## CrIr7 (Fm-3m), +3% isotropic strain within the (111) plane
PBEsol results
magnetization M: 0.2 μB/atom

## Co2Al3Ni3 (Pm), on the lattice of Co2Pd3Ni3
r2SCAN+rVV10 results
magnetization M: 0.5 μB/atom

## NbMnIn (P6_3/mmc)
PBEsol results
magnetization M: 0.8 μB/atom

## MnFe5Pd2 (I4/mmm)
LAK results
magnetization M: 2.4 μB/atom

## Pu2SOF2 (P-4m2), P-4m2 order with 100% unlike pairs
PBEsol results
magnetization M: 1.7 μB/atom

## Ni3Rh3Al2 (Pmmm), on the lattice of Pt3Rh3Al2
HSE06 results
magnetization M: 0.4 μB/atom

## CrPt4Ni3 (I4/mmm)
r2SCAN results
magnetization M: 0.8 μB/atom

## L12 VPd3, -0.5% isotropic strain within the (001) plane
r2SCAN results
magnetization M: 0.3 μB/atom

## Fr2CuCl5 (P4/mmm)
MS0 results
remark: doubtful: the k-mesh, or the interpolation on it, may be too coarse
magnetization M: 0.2 μB/atom

## RuNi2Ga (P4/mmm)
HISS results
remark: doubtful
magnetization M: 0.8 μB/atom

## HfVCoSi2 (I-4m2), fixed HfZrCoSi2 cell
HSE06 results
magnetization M: 0.8 μB/atom

## LaFeAl2O6 (P4/mmm)
AM05 results
remark: not the ground state
magnetization M: 0.5 μB/atom